Within PBEsol, Mg4 O9 Ta2 [P63/m, no. 176] is found to have a min. optical phonon freq. at Γ (imag. as negative) of -141.5 1/cm, an average electronic part of the relative permittivity of 3.761, a directionally averaged long-wavelength refractive index of 1.939 and a birefringence Δn (ne − no) of -0.131. Al1 Ga1 In3 Sb5 [Cm, no. 8] (under 4 GPa) was studied in r2SCAN, where its atomic volume equals 30.4 Å³ per atom. Cu1 Hg1 Na1 S1 Se3 Si1 [P1, no. 1] was studied in r2SCAN (remark: without LO-TO splitting), where its top zone-centre optical mode equals 485 1/cm. ZnTlAsSe [R3m] was studied in r2SCAN, where its min. optical phonon freq. at Γ (imag. as negative) equals 38.75 1/cm, its mean κ_lat (T = 300 K) equals 4.113 W/(m K), its basal-plane (⊥ c) lattice thermal conductivity at T = 300 K equals 4.291 W/(m K), its lattice thermal conductivity κL along c at 300 K equals 3.757 W/(m K) and its κl,avg (300 K, no isotope scattering) equals 4.139 W/(m K). Within PBEsol, Al1 Mg2 Zn3 [R-3m, no. 166] (biaxially strained by +0.8% in the (0001) plane) is found to have a min. optical phonon freq. at Γ (imag. as negative) of 68.42 1/cm. Within r2SCAN, RuPt [Pm-3m] (remark: without LO-TO splitting) is found to have a top zone-centre optical mode of 162 1/cm. Within HISS+SOC, Au2GeS3 [Cc] is found to have an atomic volume of 23.0 Å³ per atom. Bi2 Mg1 O4 [C2/m, no. 12] was studied in PBEsol, where its enthalpy of formation equals -1.64 eV per atom.